Computed values

Compound & Space group & Case & Theory & Remark & Result \\
\hline
YAu5 & F-43m & - & optPBE-vdW & - & DOS within ~0.4 eV of EF 0.496 states/eV per atom \\
BaCuZn2 & R3m & (11-20) surface, 8.6 Å film & DFT (r2SCAN) & - & work function φ 2.83 eV \\
ordered Mg0.5Cd0.25Zn0.25S & P3m1 & - & DFT (r2SCAN) & - & unit-cell parameter a 3.987 Å; cell length c 26.19 Å \\
Sc2SbSe (11-20) surface & P-6m2 & 3.9 Å thick film & DFT (r2SCAN) & - & surface energy per unit area 0.62 J/m2 \\
Fe2Al (1 0 1) surface & I4/mmm & 13.6 Å thick film & hybrid DFT (HSE06) & - & DOS within ~0.2 eV of EF 0.249 states/eV per atom; spin polarization P close to the Fermi level 5.61 %; max. atomic spin moment ms 3.039 μ_B \\
Na3Pt10Si5 & R32 & Au substituting for Pt (site 1 of 3), 1 in 20 & PET-OMat-S (machine-learned potential) & - & substitution energy 0.42 eV \\
IrCo4Ag3 (11-20) surface & P3m1 & 4.0 Å thick film & DFT (r2SCAN) & - & average nearest-neighbor distance 2.481 Å; separation of the film's two opposite outermost atomic planes 2.985 Å; shortest interatomic contact 2.229 Å \\
Ti5Al & Cmmm & - & vdW-DF2 & - & atomic volume 17.5 Å^3/atom \\
L12 Ni3In & - & Ni-site Au, 1/24 substitution & SevenNet-0 (machine-learned potential) & - & substitution energy 0.10 eV \\
4H-SnS2 & - & Sn-site Se, x_Se = 5.56% & HSE06+D3 & doubtful: two programs disagree under rVV10 & cell length c 12.17 Å \\
TiMo2NbS8 & Imm2 & neutral O in an interstitial position, 24-atom simulation cell & r²SCAN+D3(BJ) & - & DOS within ~0.4 eV of EF 0.161 states/eV per atom; spin polarization P close to the Fermi level -7.62 %; net μ_spin per cell 1.944 μ_B; max. atomic spin moment ms 0.413 μ_B \\
CoZnSn & - & (100) film, about 10 Å thick (on the ordered crystal's own axes) & hybrid DFT (HSE06) & - & calculated band gap 0.00 eV \\
Ca2NI & P63/mmc & Ca-site La, 1/16 substitution & hybrid DFT (HSE06) & doubtful & net μ_spin per cell 0.500 μ_B; max. atomic spin moment ms 0.050 μ_B \\
ordered K0.5Na0.5LaSn2O6 & I4/mmm & - & MACE-MPA-0 (machine-learned potential) & - & formation energy per atom -2.25 eV/atom \\
ordered HfIrCoIn0.5Al0.5 & P-4m2 & Co-site Zn, 1/8 substitution & PET-OMat-S (machine-learned potential) & - & substitution energy 0.62 eV \\
Sc4AsS3 (1 0 0) surface & I4/mmm & 5.2 Å thick film & WC & - & work function φ 3.22 eV \\
ordered Mg0.5Cd0.5S0.75Se0.25 (0 1 0) surface & Cm & 6.2 Å thick film & hybrid DFT (HSE06) & - & E_vac − E_CBM 3.26 eV \\
Sr2ZnS3 & Pnma & As substituting for S (site 2 of 3), 1 in 24 & hybrid DFT (HSE06) & - & unit-cell parameter a 8.503 Å; b 4.099 Å; cell length c 16.44 Å; mean distance between the dopant and the closest atom 2.458 Å; per-atom volume change ΔV/V0 0.683 % \\
ordered Mg0.2Cd0.4Zn0.4Se (11-20) surface & R3m & 4.1 Å thick film & r²SCAN+D3(BJ)-ATM & - & E_vac − E_CBM 3.43 eV \\
Ti5Pd & P4/mmm & - & DFT (PBEsol) & - & atomic volume 16.2 Å^3/atom \\
SrAs & P-6m2 & - & DFT (LDA) & - & calculated band gap 0.00 eV \\
MgY2S4 & Cmc21 & neutral F interstitial, 42-atom cell, from the pure elements & DFT (PBEsol) & - & defect formation enthalpy ΔHf -1.96 eV \\
Zr4SnSe10 & C2/m & free-standing 2D crystal, 2L & rVV10 & - & calculated minimum vertical band gap 0.613 eV \\
Ag3Cu2Al3 (11-20) surface & P3m1 & 7.1 Å thick film & DFT (r2SCAN) & - & DOS within ~0.2 eV of EF 0.298 states/eV per atom \\